DFT results

1. Ba2AlSn3 (Cm): DFT (r2SCAN) average Bader charge of Ba 1.22 e, average Bader charge of Al 0.47 e, average Bader charge of Sn -0.97 e
2. CsCd2MnBr8 (P-1): r²SCAN+U+rVV10 average Bader charge of Cs 0.87 e, average Bader charge of Cd 1.06 e, average Bader charge of Mn 1.42 e, average Bader charge of Br -0.55 e
3. Ba3Cu2 (P4/mbm): DFT (r2SCAN) average Bader charge of Ba 0.78 e, average Bader charge of Cu -1.17 e
4. Ag₂Te₂Se (#2): r²SCAN+rVV10 average Bader charge of Ag 0.16 e, average Bader charge of Te 0.00 e, average Bader charge of Se -0.33 e